Computed values

We ran DFT (r2SCAN) on Nb solute at the (10-11)[1-210] symmetrical tilt grain boundary in hcp Ru (A = 0.66 nm² per solute) (remark: this method missed its lab check) and found that its lowest segregation energy, referenced to a substitutional site in bulk Ru (negative values favour segregation) is -0.41 eV.